Computed values

- GeP3 (R-3m), (10-11) surface, 15.4 Å film: PBE (remark: doubtful: it includes the strain energy of another functional's geometry) surface energy γ 0.5 J/m2
- Y8Cl7F, nanosheet: PBEsol (remark: doubtful: it includes the strain energy of another functional's geometry) alloy formation energy referenced to the corresponding YCl and YF sheets -3.881 meV per atom
- WTiO4 (Imm2), (100) surface, 4.0 Å film: r²SCAN (remark: doubtful: it includes the strain energy of another functional's geometry) surface energy γ 0.6 J/m2
- monoclinic PtPdAs4 (P2_1/c): WC average DOS within approximately ±0.4 eV of the Fermi level 0.160 states/eV per atom
- half-Heusler NiLuSb(110) surface (F-43m), 10.9 Å thick film: PBEsol vacuum work function 3.8 eV
- matlockite-type SrFBr (P4/nmm), (100) surface, 6.3 Å film: PET-OMat-S (machine-learned potential) surface energy γ 0.5 J/m2
- monoclinic Ga4In2P5As (Pm), Va_P^{0} center (site 5 of 5), 24-site supercell: PBEsol theoretical E_gap (HOMO-LUMO) 0.000 eV
- trigonal Ti2HfN3 (P-3m1): PET-MAD-S 1.6 (machine-learned potential) G_VRH 147.1 GPa, aggregate Young's modulus Y (VRH) 367.6 GPa, elastic stiffness c11 425.3 GPa, elastic stiffness c12 133.3 GPa, elastic stiffness c13 172.8 GPa, elastic stiffness c33 397.4 GPa
- triclinic Zn3MgSi4N8 (P1): PET-OMat-S (machine-learned potential) bulk modulus B_0 181 GPa
- orthorhombic CrOCl (Pmmn), nanosheet, N = 2 layers: r²SCAN+rVV10 mean nearest-neighbour distance 2.088 Å, z_max − z_min of the atomic positions 12.78 Å, mean interlayer spacing ⟨d⟩ 7.713 Å
- CdO (Fm-3m), (110) surface, 5.0 Å film: PBEsol surface energy γ 1.4 J/m2 [observed: CdO (Fm-3m): mean surface energy 0.5 J/m² (rough surface enthalpy from heat of dissolution of powder, heat of solution calorimetry)]
- orthorhombic Zr3SiO8 (Cmmm), Bi_Zr center (site 2 of 2), 1/6 substitution: AM05 theoretical maximum gap around the Fermi energy 1.795 eV, theoretical E_gap (HOMO-LUMO) 0.000 eV
- Pb, film with its surfaces parallel to the (001) planes, approx. thickness 7 Å, Sb instead of the outermost Pb: PBE vacuum work function 4.8 eV
- orthorhombic AgCuAu2Na12O8 (Amm2): r²SCAN formation energy from the elements -1.2 eV atom⁻¹
- monoclinic AgSbBr4 (P2/m): PBE+D3(BJ) G_VRH 6.74 GPa, aggregate Young's modulus Y (VRH) 17.72 GPa, Poisson's ratio (Voigt–Reuss–Hill average) 0.315
- rhombohedral YTlS2 (R-3m): r²SCAN cell parameter a 4.018 Å, unit-cell edge length c 22.50 Å, volumetric mass density 5.660 g/cm³, mean nearest-neighbour distance 2.877 Å, shortest nearest-neighbor distance 2.756 Å [observed: a = 4.04, c = 22.47 Å (alpha-NaFeO2 type)]